First-principles data

ωB97M-V//ωB97X-D3(BJ) run on gaseous SnCp, name: (cyclopentadienyl)tin finished: contribution of tin 5p atomic orbitals to the molecular orbital holding the excess electron in the rearranged anion = 91 %, contribution of carbon 2p atomic orbitals to the molecular orbital holding the excess electron in the rearranged anion = 8 %, RMS orbital radius r_rms of the additional electron in the rearranged negative ion = 2.3 Å